GaAlNSb (space group P3m1); DFT (PBEsol); lowest optical phonon frequency at Γ (imaginary shown as negative): 41.55 cm^-1
rhombohedral Ru2CoIrSi8 (space group R-3m); SevenNet-0 (machine-learned potential); lowest optical phonon frequency at Γ (imaginary shown as negative): 33.19 cm^-1